When Al substituting for Cd (site 2 of 3) in Cd3Zn3Se5Te (Cm) (1 in 9) is calculated with DFT-r2SCAN (remark: doubtful), the energy of substitution is 0.73 eV.
We ran DFT-PBEsol on a neutral Si-on-Pt antisite (5-fold site) in La2VPt3Si4 (P-4m2) (30-atom cell, from the pure elements) and found that its defect formation energy is 1.50 eV.
We ran vdW-DF2 on the Bi_As defect (site 4 of 4) in Al1 As4 Ga5 N2 (Cm) (1 in every 12 substituted) and found that its electronic density of states near the Fermi level (within about 0.4 eV) is 0.056 states/eV per atom.
When the W_Nb defect in Co1 Ge1 Nb1 (F-43m) (1 in every 8 substituted) is calculated with DFT-HSE06 (remark: doubtful: it includes the strain energy of another functional's geometry), the energy of substitution is 2.22 eV.
When Bi substituting for Sb (4-fold site) in Ba2Cu4GeSb3 (C222) (1 in 9) is calculated with DFT-PBEsol, the electronic density of states near the Fermi level (within about 0.4 eV) is 0.345 states/eV per atom.
When the Tl_Cs[0] defect in Cs1 F4 Mg1 Tl1 (I4mm) (35-atom simulation cell, with respect to the elemental phases) is calculated with DFT-r2SCAN, the defect formation energy is 2.16 eV.
We ran DFT-r2SCAN on a neutral He interstitial in SrPtWO6 (P312) (27-atom cell) and found that its calculated largest E_g near the Fermi energy is 2.244 eV and its calculated energy gap between occupied and unoccupied states is 2.244 eV.
We ran r²SCAN+SOC on the Au2 Nb1(001) surface (I4/mmm) (6.0 Å thin film) (remark: doubtful) and found that its electronic density of states near the Fermi level (within about 0.2 eV) is 1.087 states/eV per atom.